{"compound": "manganese orthotellurate (Mn₃TeO₆)", "space_group": "R-3, No. 148", "system": "300 K", "method": "r2SCAN+U", "frequency below which heat is carried in 100 nm grains (50%) [cm-1]": 67, "frequency below which heat is carried in 100 nm grains (90%) [cm-1]": 169}
{"compound": "CsVN2", "space_group": "Fd-3m", "system": "at 300 K", "method": "r2SCAN meta-GGA", "frequency below which heat is carried in 100 nm grains (50%) [cm-1]": 218, "frequency below which heat is carried in 100 nm grains (90%) [cm-1]": 386}